First-principles data

formula	space group	case	theory	remark	result
perovskite KTaO3 with 6 Nb for Ta in 8 formula units	-	one quasi-random cell, stress-free, space group Cm, pseudocubic axes a ≤ b ≤ c, single domain at 0 K and fixed strain	DFT (PBEsol)	the same calculation in r2SCAN+rVV10 missed its lab check; functionals disagree over twofold along one direction; the cell is polar, so this may be a frozen ferroelectric's response; one mode may be slightly unstable; the soft mode is very sensitive to the pseudopotentials	smallest eigenvalue of the static dielectric tensor 47.2; second-largest principal static dielectric constant 74.1; highest principal value of the static permittivity tensor 87.8
SiHCl3 on Si-terminated C54 TiSi2(111) with preadsorbed CH3CH(CH3)O (4.4 nm⁻²)	-	1.36 nm² cell	RPBE//rev-vdW-DF2	the same calculation in rev-vdW-DF2 missed its lab check on clean surfaces; the surface itself rearranges; the layer rearranges into a lower form than its reference; a pose with a barely broken bond is lower; an adsorbed state may be short-lived; the search may have missed a lower arrangement of the layer	ΔE_ads relative to the clean surface (positive = weaker adsorption) -0.07 eV
*CH3C(O)CC(CH3)O → *CH3CCC(CH3)O + *O on the Co/Si-terminated CoSi2(110) facet	-	-	r²SCAN+rVV10//rev-vdW-DF2	the same calculation in rev-vdW-DF2 missed its lab check; the surface itself rearranges	intrinsic activation energy of the surface step, from the adsorbed reactant 0.54 eV
ScAl	Pm-3m	In-for-Al substitution	optB86b-vdW on r²SCAN geometries	not checked against measurements	defect formation energy of dissolved In, chemical potentials fixed by bulk In and bulk Al 0.21 eV
amorphous In-Zn oxide (In:Zn = 2:1)	-	Zn atom (bonded to 4 O; 3.16 Å from the defect) at interstitial H (charge +1; as a hydroxyl; nearest metals Zn at 2.4 Å, Zn at 2.5 Å, Zn at 2.5 Å, In at 2.8 Å and Zn at 2.9 Å)	HSE06 on r²SCAN geometries	such values missed their lab check; a learned potential made the glass	⁶⁷Zn NQCC (C_Q) 26.0 MHz
Si0.5Ge0.5(100)-2×1 with one Cl saturating the dangling bond of each dimer atom	-	etch step (*Ge)GeCl3 + *Si-Cl → *Ge-*Si + GeCl4(g), where the two that stay were already bonded before the step (GeCl4 leaving, with a neighbour's Cl; once the site has reacted with 2 HCl), at the Ge that starts bonded to Cl at 2.15, Cl at 2.15, Cl at 2.16 and Ge at 2.49 Å, whose 2.49 Å bond breaks, 1.22 nm² cell	RPBE//r²SCAN+rVV10	not checked against measurements; includes the strain of a crowded layer; one random arrangement of the alloy	reaction energy (to the separated products, at the best site found) -0.39 eV
reaction AlCpI* → Al(Cp)* + I* on Al/Cu-terminated η2-CuAl(001) (axes b < c < a)	-	-	harmonic transition-state theory on rev-vdW-DF2	this method missed its lab check on barriers; an adsorbate has partly split	lg(k_fwd/s⁻¹) at 200 °C 8.3; lg(k_fwd/s⁻¹) at 300 °C 8.8; lg(k_fwd/s⁻¹) at 400 °C 9.1
GeO2-covered Ge(001) (model #2)	-	O atom (bonded to 2 Ge at 1.75 to 1.76 Å with an angle of 121°; 2.1 Å from the defect's centre; 0.7 Å into the amorphous GeO2 from the interface) at a Ge dangling bond (backed by two O and one Ge) with added F (charge 0; 1.7 Å into the amorphous GeO2 from the interface) in a stack	r²SCAN ΔSCF on HSE06 geometries	atoms' shifts narrowly missed their lab check; one small model of the interface	O 1s core-level shift (CLS) referenced to the same atom in the defect-free cell 0.15 eV
corundum (Al2O3)	-	complex formed by a Cl-for-O substitution and a C-for-Al substitution, charge 0, atom: C with 2 O at 1.39 to 1.41 Å, 1 Cl at 2.01 Å and 1 Al at 2.17 Å, part of the defect	HSE06 ΔSCF on r²SCAN geometries	such values missed their lab check	C 1s XPS chemical shift vs. C on the Al site (q = +1) -4.09 eV
B4 ZnO	-	Te-for-O substitution, charge +1, spin 1/2, about C1 symmetry, nucleus: O with 4 Zn at 1.94 to 1.99 Å, 3.25 Å from the atom with the most spin	hybrid DFT (HSE06)	-	smallest-magnitude principal value of the ¹⁷O hyperfine tensor -4.59 MHz; principal component of A(¹⁷O) with the second-largest magnitude -4.65 MHz; ¹⁷O principal hyperfine coupling constant (largest in magnitude) -25.0 MHz; core-polarisation term of the isotropic ¹⁷O HFCC 5.64 MHz
reaction Ru(tmm)(CO)3* → Ru(CO)3* + tmm* on Ru(10-15) precovered with 8.9 CO per nm²	-	1.69 nm² cell, tmm: trimethylenemethane	harmonic transition-state theory on optB88-vdW//rev-vdW-DF2	the same calculation in rev-vdW-DF2 missed its lab check on clean surfaces' barriers; the saddle has no imaginary mode on a rigid slab; may be too fast, as any rise to the separated fragments isn't counted	log10 of the reactive sticking coefficient at 300 °C, neglecting site blocking by the layer 0.0
3-layer MoSe2 with AbA BcB CaC stacking	-	sites lettered from the bottom, anions in capitals	optB86b-vdW	not checked against measurements; sensitive to the choice of valence shells	binding energy per pair of adjacent layers 24.95 meV/Å²
*SiCl3N(CH3)2 → *SiCl2N(CH3)2 + *Cl on the Si/Ti-terminated Ti5Si3(0001) facet	-	-	harmonic transition-state theory on rev-vdW-DF2	this method missed its lab check on barriers; the program warned about an electronic state; the saddle is mainly another motion than the bond's breaking	lg(k_fwd/s⁻¹) at 200 °C 12.9; lg(k_fwd/s⁻¹) at 300 °C 13.0; lg(k_fwd/s⁻¹) at 400 °C 13.0; log10 of the reverse reaction rate per site in s⁻¹ at unit coverages and 300 °C -21.6; common logarithm of the reaction probability per molecule striking the surface from the gas at 300 °C 0.0
the reaction IrCp(CO)2* → Ir(CO)2* + (Cp)* on Ir(111) precovered with 5.0 O per nm²	-	1.61 nm² cell	RPBE//rev-vdW-DF2	an adsorbate's ring lies on the surface, and has nearly left its metal; DFT didn't follow the whole path	intrinsic activation energy of the surface step, from the adsorbed reactant 0.44 eV
monoclinic HfO2	-	Pb-for-Hf substitution, charge -1, spin 1/2, about C1 symmetry, nucleus: O with 3 Hf at 2.12 to 2.21 Å and 1 Pb at 2.40 Å, 2.4 Å from the atom with the most spin	r²SCAN on HSE06 geometries	this charge is never the stable one; in a test radical the isotropic part was over 25% off the all-electron value	¹⁷O hyperfine coupling (Axx + Ayy + Azz)/3 -33.0 MHz; anisotropic ¹⁷O hyperfine coupling constant b (A∥ = a + 2b) -10.1 MHz
H_i in the interfacial region of SiO2 on Si(001)	-	1.2 Å into the Si from interface 1, bonded to 2 Si at charge +1, bonded to 1 Si at charge -1	hybrid DFT (HSE06)	one site in one model; shallow levels aren't counted	stable charge state q for EF = EV (Si) 1 e; equilibrium charge state at EF = EC in Si -1 e
sixfold-coordinated site on the α-AlF3 (01-12) surface	-	ligand transfer F* + Al(C2H5)3 → C2H5* + AlF(C2H5)2, which hands C2H5 to a top Al atom (originally bonded to 6 F), 1.92 nm² cell	r²SCAN+rVV10	not checked against measurements	relative energy of the most stable bound configuration found, referenced to the separated reactants -2.27 eV
bare Al(111) slab	-	surface Al atom (bonded to 4 Al, and to 2 N of the adsorbate; 0.5 Å above the adsorbate-free surface's top heavy atom) beside the adsorbed product of the step N2H4 → NH2* + NH2* (N2H4 dissociates at its N-N bond), coverage 0.91 per nm²	r²SCAN on r²SCAN+rVV10 geometries	the product may have lower forms	ground-state Bader charge of Al 1.24 e; Bader charge on Al in the core-hole state, including the charge of the hole 0.36 e
rutile TiO2	P4_2/mnm	missing Ti atom, net spin 0 μB at charge -2 and 1 μB at charge -3, in a metastable form at charge -3	hybrid DFT (HSE06)	one charge is never the lowest (negative U); an unsure charge correction; depends on the cell's size; such values missed their lab check	ΔE_rel at q = -2, initial geometry q = -3 0.94 eV; dimensionless Huang–Rhys coupling constant S for the defect relaxing in charge state -2 from its charge -3 geometry 15; 1D effective phonon energy ħΩ, charge -2, -2/-3 CCD 54 meV; 1D effective phonon energy ħΩ, charge -3, -2/-3 CCD 48 meV
shorted metal-ferroelectric-metal structure of Pca2_1 Hf0.5Zr0.5O2(001) with Mo(110) as top and bottom electrodes	-	8 cation planes thick, ordered alloy, bcc Mo strained to fit the film, abrupt single-domain model, polarization counted from cubic fluorite, with Mo in place of all the outermost cations and 1 O added for each outermost cation at its top interface, polarized away from the top interface	LDA on r²SCAN+rVV10 geometries	not checked against measurements; sensitive to spin; the film became distorted at an interface	out-of-plane E-field in the film (negative if depolarizing) -6.6 MV/cm
Ru2Al3	I4/mmm	vacancy-assisted Ni migration, on Al's site, paired with a vacancy of Al	optB86b-vdW on r²SCAN geometries	not checked against measurements	vacancy–solute binding energy, positive for attraction 0.08 eV
In-Zn-O in the amorphous phase (In:Zn at. ratio 1:2)	-	In atom (bonded to 6 O; 3.99 Å from the defect) at an O vacancy holding one H (charge +1; as H on metal; the missing O was bonded to 4 Zn; nearest metals Zn at 1.8 Å, Zn at 1.8 Å, Zn at 2.0 Å, Zn at 2.4 Å and Zn at 3.1 Å)	DFT (r2SCAN)	not checked against measurements; a learned potential made the glass; without the cell's charged background, about 0.2 eV higher per unit of positive charge; with the core hole its sign may differ	initial-state ΔBE(In 1s) vs. the In mean in the defect-free film 0.32 eV; initial-state In 1s core-level shift (CLS) from the same atom's binding energy in the pristine structure 0.06 eV
zinc blende GaAs	F-43m	complex formed by a missing As atom and a Si-for-As substitution, charge -1, spin 1/2, about C1 symmetry, nucleus: Ga with 3 As at 2.51 to 2.65 Å and 1 Ga at 2.90 Å, 3.57 Å from the atom with the most spin	hybrid DFT (HSE06)	this charge is never the stable one; the isotropic part lacks core polarization	⁶⁹Ga A-tensor eigenvalue of least magnitude 239 MHz; ⁶⁹Ga principal hyperfine coupling constant (second largest in magnitude) 247 MHz; ⁶⁹Ga A-tensor eigenvalue of largest magnitude 269 MHz
amorphous oxide with a metal composition of In:Ga:Zn = 5:1:6	-	O atom (bonded to 1 In and 2 Ga; 3.16 Å from the defect) at an O vacancy (charge +2; the missing O was bonded to 2 In and 2 Zn; nearest metals Zn at 2.2 Å, In at 2.2 Å, Zn at 2.6 Å, In at 2.6 Å and Ga at 3.3 Å)	LAK on r²SCAN geometries	such values missed their lab check; a learned potential made the glass	C_Q(¹⁷O) 5.54 MHz